Simulation summary

PBEsol run on tetragonal silicon disulfide, (110) face, 6.0 Å thick finished: calculated E_g (direct) = 2.251 eV
HSE06@PBE run on AgBeGaS3 (P-1), (100) face, 14.6 Å thick finished: calculated E_g (direct) = 1.668 eV